Simulation summary

1. H atom in an interstitial position near the boundary between orthorhombic HfO₂(100) and amorphous SiO₂, 1.0 Å from interface 2 in a-SiO₂, bonded to 1 O for q = +1 and to 1 Hf + 1 Si for q = -1: HSE06 (remark: one site in one model; this method missed its lab check) position of the +1/-1 level above the valence-band top of orthorhombic HfO₂ 4.54 eV, ε(+1/-1) below the CBM of orthorhombic HfO₂ 1.49 eV, ε(+1/-1) − E_VBM, a-SiO₂ 4.98 eV, thermodynamic transition level (+1/-1), energy below the conduction band minimum of amorphous SiO₂ 2.49 eV